Computed values

formula, space group, system, theory, result
Hf5TiN6, P-6m2, "Bi substituting for Hf (site 3 of 3), 1 in 20", r²SCAN, lattice parameter a 3.130 Å; lattice parameter c 16.24 Å; average distance from the impurity site to the 6 nearest atoms 2.432 Å; per-atom volume change ΔV/V_0 1.690 %
MnCo2CSn, P4/mmm, -, PBEsol, lattice parameter a 3.800 Å; lattice parameter c 3.811 Å